Calculated properties

Compound  Symmetry  System  Method  VBM depth below vacuum [eV]
(0001)-oriented beta-Si3N4 surface  -  4.4 Å film  WC  5.83
(001)-oriented SiGe surface  Pmma, #51  22.2 Å film, hydrogen-capped  GGA-PBEsol  4.49